First-principles data

MgCdSi2As4 (I-4) was studied in r²SCAN, where its atomic volume equals 23.6 Å3/atom.
Within GGA-PBEsol, Ti6C3N2 (C2/m) (-2% biaxial strain in the (010) plane) is found to have an atomic volume of 10.2 Å3/atom.
triclinic bismuth diselenide (P1̄) (under an applied pressure of 3 GPa) was studied in PET-OMat-S+D3(BJ) (machine-learned potential), where its atomic volume equals 25.8 Å3/atom.
monoclinic SSe₃SiSn₂ (Cc) was studied in LDA, where its harmonic average of the effective mass of holes over crystal directions equals 0.716 m_0.